| Compound | System | Method | Remark | Total electron-impact ionization cross section at 50 eV [Å²] | Total electron-impact ionization cross section at 70 eV [Å²] | Total electron-impact ionization cross section at 100 eV [Å²] | Total electron-impact ionization cross section at 200 eV [Å²] | Total electron-impact ionization cross section at 500 eV [Å²] | Total electron-impact ionization cross section at 1000 eV [Å²] |
|---|---|---|---|---|---|---|---|---|---|
| gaseous AlMe(AsH3) | name: (arsine)(methyl)aluminium | binary-encounter-Bethe (BEB) theory on G0W0 levels//ωB97X-D3(BJ) | not checked against measurements | 13.2 | 13.0 | 11.9 | 8.63 | 4.73 | 2.79 |